First-principles data

YMoO3 (space group Pnma), (100)-oriented surface, d_slab = 8.8 Å by PBEsol (remark: not the ground state; doubtful: the cells may be in different spin or electronic states, so their differences needn't come from the stated change) → specific surface energy 1.3 J/m^2
CaMnAsH (space group P4/nmm), (100)-oriented surface, d_slab = 7.6 Å by r2SCAN (remark: doubtful) → specific surface energy 0.9 J/m^2
Cr3Si4 (space group I4/mmm), (110)-oriented surface, d_slab = 10.7 Å by PET-OMat-S (machine-learned potential) → specific surface energy 1.8 J/m^2
Sc2Ru3Al (space group Cmmm), (100)-oriented surface, d_slab = 10.8 Å by LDA (remark: doubtful: it includes the strain energy of another functional's geometry) → specific surface energy 2.4 J/m^2